Computed values

| Crystal | Case | Functional | Remark | Unrelaxed removal energy of neutral F (all atoms fixed) [eV] |
|---|---|---|---|---|
| hydrogen-terminated silicon (100)-(2×1) with singly capped dimer atoms, modified by adding 0.8 × 10¹⁴ cm⁻² of HF | recoil ejection of F from the surface, momentum imparted along the outward normal to the topmost atom, F, held to the surface by 1 F-Si bond, 1.18 nm² surface cell at 0 K | DFT (r2SCAN) | this method missed its lab check on differences between elements' cohesive energies | 5.96 |